DFT results

Si(100)-(2×1), with one NH2 and one H on each dimer, and every NH2 on the same side of the row, reaction Si-H* + MoCl5 → Si-Cl* + MoHCl4, 1.18 nm² cell by HSE06-D3(BJ)//r2SCAN+rVV10 (remark: r2SCAN+rVV10 missed its lab check on barriers; its electronic state is in doubt) → ΔETS (vs. separated reactants) -0.70 eV